Simulation summary

[r2SCAN+rVV10] ordered In0.5Al0.5N (Cm, #8), aluminum-site cadmium (site 3 of 3), doped with 16.7% cadmium: net spin moment of the cell = 1 μB, largest spin moment on one atom = 0.205 μB
[LDA] ScAlN2 (R3m), neutral Al vacancy, 28-atom cell: net spin moment of the cell = 3 μB
[PW91] Ga2AlPAs2 (Imm2, #44), neutral vacancy on the phosphorus sublattice, 30-atom host supercell (remark: doubtful): net spin moment of the cell = 0.326 μB, largest spin moment on one atom = 0.031 μB
[PBE+D3(BJ)] CrAlO2Cl2 (Pmm2, #25), oxygen-site nitrogen (site 2 of 2), doped with 12.5% nitrogen: net spin moment of the cell = 11 μB, largest spin moment on one atom = 2.613 μB
[PBEsol] KCuNb2O6 (R32, #155), neutral vacancy on the oxygen sublattice (3-fold site), 40-atom host supercell (remark: doubtful): net spin moment of the cell = 0.496 μB, largest spin moment on one atom = 0.072 μB
[PBEsol] L12 Fe3Ni, neutral oxygen interstitial defect, 32-atom host supercell (remark: doubtful): net spin moment of the cell = 47.94 μB, largest spin moment on one atom = 2.038 μB
[PBE] ordered Ta1.5Nb0.5O5 (Amm2, #38), neutral vacancy on the tantalum sublattice (site 2 of 3), 28-atom host supercell: net spin moment of the cell = 5 μB, largest spin moment on one atom = 1.159 μB
[r2SCAN] CsSb2S4 (P-1, #2), neutral vacancy on the cesium sublattice, 28-atom host supercell: net spin moment of the cell = 0.999 μB, largest spin moment on one atom = 0.295 μB